DFT results

With WC, we obtain for HgAuHf₄C₂ in P6̄m2 a density of states within about 0.2 eV of the Fermi energy of 0.515 states/eV per atom. With M06-SX, we obtain for InNi₂ in Fd3̄m a density of states within about 0.2 eV of the Fermi energy of 0.453 states/eV per atom. With WC, we obtain for Ir₂HfY in P4/mmm a density of states within about 0.2 eV of the Fermi energy of 0.702 states/eV per atom and an average electron speed at the Fermi level of 3.953 10⁵ m/s. With DFT-LDA, we obtain for MoHfN₂ in P6̄m2 ((101̄0) biaxial strain, ε = -2.25%) a density of states within about 0.2 eV of the Fermi energy of 0.377 states/eV per atom.